Calculated properties

| compound | space group | case | method | remark | result |
|---|---|---|---|---|---|
| gold | Fm$\bar{3}$m | indium replacing gold at the intrinsic stacking fault on the (111) plane | r2SCAN (VASP) | - | relaxation volume (far from the fault) 3.4 Å³ |
| reaction Mo(C6H6)* + O* → Mo(cyclo[CCHCHCHCHCH])* + OH* on Mo(111) | - | - | RPBE//rev-vdW-DF2 | - | activation barrier from the separately adsorbed reactants 1.60 eV |
| gas-phase oxidative addition MoCp(CO)(NO) + HCl → MoHCpCl(CO)(NO) | - | - | CCSD(T)//ωB97X-D3(BJ) (ωB97X-V for some structures) | the same calculation in ωB97M-V missed its lab check on transition metals' reaction enthalpies | reaction enthalpy at 298 K -165.6 kJ/mol |
| H$_{3}$PO$_{4}$-promoted Si–N hydrolysis of the silicon nitride model cluster Si(OH)$_{3}$-NH$_{2}$ in water | - | associative pathway, 3 additional explicit waters, etchant concentration 1 mol/L | ωB97M-V/C-PCM//B3LYP-D4 | this method missed its lab check; the change with temperature is unreliable; ωB97M-V's Si-N barriers are far below those from measured etch rates | log10 of the Eyring rate per bond in s⁻¹ (80 °C, 1 mol/L of etchant) 4.8; log10 of the Eyring rate per bond in s⁻¹ (160 °C, 1 mol/L of etchant) 6.3 |
| isolated neutral Si–La atom pair | - | lowest electronic state found, unrestricted calculation | scalar-relativistic r2SCAN | - | expectation value of S² (2 Å apart) 0.76; expectation value of S² (2.2 Å apart) 0.76 |
| gallium(III) nitride | - | N$_{Ga}$ center, charge +3, spin 1/2, about Cs symmetry, nucleus: Ga with 4 N at 1.94 to 1.96 Å, 3.49 Å from the atom with the most spin | HSE | - | quadrupole coupling eQVzz/h of ⁶⁹Ga 4.22 MHz; field-gradient asymmetry η 0.72; net spin on the atom (in its Voronoi cell) -0.002 electrons; net p spin on the atom (in its PAW sphere) -0.001 electrons |
| polar orthorhombic hafnium dioxide | Pca2$_{1}$ | Pd$_{i}$ center, in the lowest-energy configuration along its migration path | GGA-PBEsol | a rival form or path lies close; not checked against measurements | lowest principal value of the elastic dipole (positive if it expands the crystal) (charge +2, Fermi level at the valence band top) 16.4 eV; middle principal value of the elastic dipole (positive if it expands the crystal) (charge +2, Fermi level at the valence band top) 19.5 eV; highest principal value of the elastic dipole (positive if it expands the crystal) (charge +2, Fermi level at the valence band top) 32.9 eV |
| Zn$_{2}$SiO$_{4}$ glass | - | reaction Zn-O + H2O → Zn-OH + H-O of one molecule with one Zn-O bond, attack at Zn in 5-fold O coordination, breaking a typical 2.07 Å bond to O, which has 1 Si and 3 Zn nearest neighbors and bond angles of 96°, 117° and 121° with that bond | r2SCAN+rVV10 | a learned potential made the glass; other bonds change too | zero-point correction to the energy of the molecule beside the bond before it reacts (relative to the free gas and the empty glass) 0.14 eV; zero-point correction to the reaction energy (from the free gas and the empty glass) 0.13 eV |
| H/Ge(110) | - | reaction SiHSiH3(g) + H* → SiH2(SiH3)* (insertion in a surface bond) at a surface Ge atom, surface cell area 1.36 nm² | rev-vdW-DF2//r2SCAN+rVV10 | not checked against measurements; a structure isn't fully relaxed | reaction energy (from the separated reactants to the product) -2.86 eV |
| reduced-density amorphous InGaZnO$_{4}$ (ρ = 5.24 g cm⁻³) | - | O atom (bonded to 2 In and 2 Zn at 1.99 to 2.16 Å), pristine, quenched model 2 | r2SCAN with semicore states | such values missed their lab check; a learned potential made the glass | quadrupole coupling C_Q of ¹⁷O -2.62 MHz |
| an adlayer of chd on Ir(111) | - | 1.03 nm² cell, chd: 1,3-cyclohexadiene | r2SCAN+rVV10//rev-vdW-DF2 | not checked against measurements; at best metastable in rev-vdW-DF2; a forced packing, past saturation | mean adsorption energy per adsorbate (negative if bound) (3.9 per nm²) -1.62 eV |
| gas-phase dissociative electron attachment e⁻ + CoCp(NH3) → Co(NH3) + Cp⁻ | - | - | ωB97M-V//ωB97X-D3(BJ) | not checked against measurements; a ground state's spin is unsure | thermochemical threshold energy at 0 K 1.71 eV |